| formula | space group | case | method | computed electronic band gap [eV] |
|---|---|---|---|---|
| aluminum antimonate | Cmmm, orthorhombic | in the AlAsO4 lattice | HSE06 | 5.5 |